Computed values

We ran hybrid DFT (HSE06) on the (101̄0) surface plane of calcium manganese gallium germanide (Ca₃MnGa₃Ge₂) [P6̄2m] (6.0 Å thick film) (remark: doubtful: it includes the strain energy of another functional's geometry) and found that its specific surface energy is 1.0 J/m^2. When the (110) surface plane of ScHfZnIn intermetallic [P4mm] (6.7 Å thick film) is calculated with optB88-vdW (remark: doubtful: it includes the strain energy of another functional's geometry), the specific surface energy is 1.5 J/m^2. When the (111) surface plane of hafnium rhodium carbide (Hf₂Rh₆C) [Fm3̄m] (9.2 Å thick film) is calculated with hybrid DFT (HSE06) (remark: doubtful: it includes the strain energy of another functional's geometry), the specific surface energy is 2.5 J/m^2. We ran DFT (r2SCAN) on the (100) surface plane of HfZrSn intermetallic [P4/nmm] (10.2 Å thick film) and found that its specific surface energy is 1.8 J/m^2. When the (110) surface plane of magnesium niobium oxide (Mg₂Nb₂O₇) [C2/m] (15.5 Å thick film) is calculated with r2SCAN+SOC (remark: doubtful: it includes the strain energy of another functional's geometry), the specific surface energy is 0.8 J/m^2. We ran DFT (PBEsol) on the (111) surface plane of nickel arsenide (Ni₂As) [Fm3̄m] (15.6 Å thick film) and found that its specific surface energy is 1.0 J/m^2. We ran DFT (r2SCAN) on the (100) surface plane of Rh₂AgSn₂ intermetallic [P4/mbm] (11.3 Å thick film) and found that its specific surface energy is 1.6 J/m^2. When the (10-10) surface of CoSnF6 [R-3] (6.0 Å film) is calculated with hybrid DFT (HSE06) (remark: doubtful: it includes the strain energy of another functional's geometry), the specific surface energy is 0.6 J/m^2. We ran SevenNet-0 (machine-learned potential) on the (001) surface of V11Ir [Immm] (12.5 Å film) and found that its specific surface energy is 2.5 J/m^2. We ran BEEF-vdW on the (001) surface plane of thallium mercury bromide (Tl₂HgBr₄) [C2/m] (14.8 Å thick film) (remark: doubtful: it includes the strain energy of another functional's geometry) and found that its specific surface energy is 0.1 J/m^2. When a (010)-oriented GdSeO₃Cl surface [Pnma] (10.5 Å thick film) is calculated with DFT (r2SCAN), the specific surface energy is 0.4 J/m^2. When a (100)-oriented Cs₂RbNbOF₅ surface [I4mm] (13.3 Å thick film) is calculated with hybrid DFT (HSE06) (remark: doubtful: it includes the strain energy of another functional's geometry), the specific surface energy is 0.2 J/m^2. When the (010) surface of In3AlN2As2 [Cm] (9.1 Å film) is calculated with PET-MAD-S 1.6 (machine-learned potential), the specific surface energy is 0.4 J/m^2. When the (110) surface of MgW4Ir5 [P4/mmm] (7.9 Å film) is calculated with vdW-DF2 (remark: doubtful: it includes the strain energy of another functional's geometry), the specific surface energy is 2.7 J/m^2. We ran r2SCAN+rVV10 on a (100)-oriented β-BiFeO₃ surface [Pnma] (8.3 Å thick film) (remark: not the ground state) and found that its specific surface energy is 1.0 J/m^2. When the (100) surface plane of vanadium tantalum carbide (VTaC₂) [C2/m] (6.5 Å thick film) is calculated with hybrid DFT (HSE06) (remark: doubtful: it includes the strain energy of another functional's geometry), the specific surface energy is 1.5 J/m^2. We ran hybrid DFT (HSE06) on the (010) surface of Sc3Hf2NbN6 [C2/m] (14.1 Å film) (remark: doubtful: it includes the strain energy of another functional's geometry) and found that its specific surface energy is 3.1 J/m^2. We ran SOGGA on the (001) surface plane of Pd₆AgZn₂ intermetallic [Fmmm] (12.0 Å thick film) and found that its specific surface energy is 1.9 J/m^2. When the (100) surface plane of gallium tantalum oxide (GaTaO₄) [C2/m] (6.0 Å thick film) is calculated with MACE-MPA-0 (machine-learned potential), the specific surface energy is 1.5 J/m^2. We ran DFT (r2SCAN) on the (001) surface plane of potassium gold sulfide (KAuS₃) [C2/c] (13.8 Å thick film) and found that its specific surface energy is 0.1 J/m^2. We ran HSE12s on a (010)-oriented Al₅As₂Sb₃ surface [Cm] (4.2 Å thick film) (remark: doubtful: it includes the strain energy of another functional's geometry) and found that its specific surface energy is 0.6 J/m^2. When the (101̄0) surface plane of Ti₂NbRu₆Al₃ intermetallic [P3̄m1] (11.1 Å thick film) is calculated with r2SCAN+SOC, the specific surface energy is 2.8 J/m^2. When the (101̄1) surface plane of Ba₂Sr₇ intermetallic [P3̄m1] (10.5 Å thick film) is calculated with hybrid DFT (HSE06) (remark: doubtful: it includes the strain energy of another functional's geometry), the specific surface energy is 0.3 J/m^2. We ran HISS on a (110)-oriented Ti₂Nb₂CN₃ surface [P4/mmm] (4.3 Å thick film) (remark: doubtful: it includes the strain energy of another functional's geometry) and found that its specific surface energy is 1.6 J/m^2.